First-principles data

At the DD-PBE0 level, oxygen vacancy (V_O) in amorphous indium zinc oxide with In:Zn = 1:2 (156-atom sample no. 5) (remark: a learned potential made the glass; not checked against measurements; corrected for the glass's own relaxation) shows a long-range migration barrier from the deepest site (charge +2) of 1.56 eV. According to HSE06 (relaxed in HSE06), interstitial H in amorphous In-Si oxide (In:Si = 5:1) (155-atom sample no. 2) (remark: a learned potential made the glass; the activation energy is too high, to judge by measurements on In-Ga-Zn oxides) has a long-range migration barrier from the deepest site (charge +1) of 1.31 eV. At the DD-PBE0 level, H at an interstitial site in amorphous In-W oxide (In:W = 5:1 at. ratio) (165-atom sample no. 1) (remark: a learned potential made the glass; the activation energy is too high, to judge by measurements on In-Ga-Zn oxides) shows a long-range migration barrier from the deepest site (charge +1) of 1.40 eV.